Computed values

Calculations on a tetragonal Co<sub>8</sub>Ir(001) slab (I4/mmm) (5.3-Å-thick slab) with HSE06 yield a calculated band gap of 0.00 eV. Calculations on a monoclinic AsNSr<sub>2</sub>Zn(010) slab (P2<sub>1</sub>/m) (8.0-Å-thick slab) with MS-PBEl yield a calculated band gap of 1.03 eV.